Simulation summary

When a defect pair of nitrogen substituting for oxygen and aluminum substituting for silicon in zircon-type hafnium silicate (charge +1, spin 1/2, about C1 symmetry, nucleus: Hf with 8 O at 2.04 to 2.42 Å, 3.32 Å from the atom with the most spin) is calculated with PBEsol on HSE06 geometries (remark: this charge is never the stable one; the isotropic part lacks core polarization), the ¹⁷⁷Hf isotropic hyperfine parameter a_iso is 8.31 MHz and the ¹⁷⁷Hf anisotropic hyperfine parameter b (A∥ = a + 2b) is 1.37 MHz.